First-principles data

formula	space group	functional	remark	result	expt.
tetragonal CaAgAl<sub>6</sub>	P4/mmm, tetragonal	r2SCAN	-	mean Bader basin volume V<sub>Bader</sub> of Ca 14.9 Å3; mean Bader basin volume V<sub>Bader</sub> of Ag 32.3 Å3; mean Bader basin volume V<sub>Bader</sub> of Al 18.1 Å3	-
cubic PdAu<sub>7</sub>	Fm-3m, cubic	r2SCAN	-	4d-projected local density of states at the Fermi level per eV per palladium atom 0.22; 5d-projected local density of states at the Fermi level per eV per gold atom 0.098	-
trigonal CuAs<sub>2</sub>Se	P3m1, trigonal	r2SCAN+rVV10	-	DOS at E<sub>F</sub> 0.38 per eV per atom	-
Pd5CuAl6	Cmmm	r2SCAN	-	elastic modulus c<sub>44</sub> 94.5 GPa; elastic modulus c<sub>55</sub> 94.9 GPa; elastic modulus c<sub>66</sub> 33.2 GPa	-
trigonal Y<sub>4</sub>Bi<sub>2</sub>S<sub>9</sub>	P-3c1, trigonal	r2SCAN+rVV10	-	elastic modulus c<sub>11</sub> 110 GPa; elastic modulus c<sub>12</sub> 65.2 GPa; elastic modulus c<sub>13</sub> 56.1 GPa; elastic modulus c<sub>33</sub> 91.4 GPa; elastic modulus c<sub>44</sub> 30.1 GPa; elastic modulus c<sub>14</sub> -3.3 GPa	-
orthorhombic Sr<sub>8</sub>Mg<sub>2</sub>In	Imm2, orthorhombic	r2SCAN	-	magnitude of the In quadrupole coupling constant 124 MHz; position of the highest-frequency peak in the indium NQR spectrum 20.6 MHz	-
trigonal HfZr<sub>2</sub>N<sub>3</sub>	P-3m1, trigonal	r2SCAN	-	elastic modulus c<sub>11</sub> 468 GPa; elastic modulus c<sub>12</sub> 152 GPa; elastic modulus c<sub>13</sub> 184 GPa; elastic modulus c<sub>33</sub> 432 GPa; elastic modulus c<sub>44</sub> 193 GPa; elastic modulus c<sub>14</sub> 46.9 GPa	-
orthorhombic SrAg<sub>2</sub>GeTe<sub>4</sub>	I222, orthorhombic	r2SCAN+rVV10	metallic, and in good metals electrons carry most of the heat	Pugh ratio (K/G) 2.69; longitudinal elastic wave velocity (v<sub>l</sub>) 2.90 km s⁻¹; shear sound velocity 1.44 km s⁻¹; mean sound velocity v<sub>m</sub> 1.62 km s⁻¹; Debye temp. 154 K; κ<sub>min</sub> 0.33 W/mK	-
tetragonal Sn<sub>5</sub>AsSe<sub>4</sub>	I4/m, tetragonal	r2SCAN+rVV10	-	CIELAB lightness L* 85; colour parameter a* -4; CIE b* -1; CIE 1976 a,b chroma 4	-
monoclinic SrGaSn<sub>3</sub>	C2/m, monoclinic	r2SCAN	-	mass density 6.11 g/cc	-
Na2CaHgSb2	Pmc21	r2SCAN shifted to the HSE06 gap + spin-orbit coupling	-	static index of refraction (electronic only) 3.73; high-frequency dielectric constant 13.9; refractive index at a wavelength of 589 nm 4.07; optical anisotropy Δn in the long-wavelength limit 0.446; refractive-index anisotropy at 589 nm 0.374; energy at which direct absorption first reaches 1 per micrometre 0.36 eV	-
orthorhombic Rb<sub>4</sub>Al<sub>2</sub>S<sub>5</sub>	Pna2<sub>1</sub>, orthorhombic	r2SCAN+rVV10	-	average volume per atom 28.6 Å3/atom	-
monoclinic CsBiCrCl<sub>6</sub>	C2, monoclinic	r2SCAN+U+rVV10	-	first-neighbor distance r(Cr–Cl) 2.40 angstrom; first-neighbor distance r(Bi–Cl) 2.64 angstrom; first-neighbor distance r(Cs–Cl) 3.41 angstrom	-
tetragonal CoNi	I4<sub>1</sub>/amd, tetragonal	r2SCAN	-	cobalt site moment 1.99 μ_B; nickel site moment 0.75 μ_B	CoNi (Fm-3m): ordered moment = 1.8 μB (for Co, neutron diffraction), ordered moment = 0.6 μB (for Ni, neutron diffraction)
perovskite gadolinium nickelate	Pnma, orthorhombic	r2SCAN+U	-	average Bader charge of Gd 2.18 e; average Bader charge of Ni 1.43 e; average Bader charge of O -1.20 e	-
AgLa3N3	P4/mmm	r2SCAN	-	CIELAB lightness L* 54; colour parameter a* 0.00; CIE b* -6; CIE 1976 a,b chroma 6	-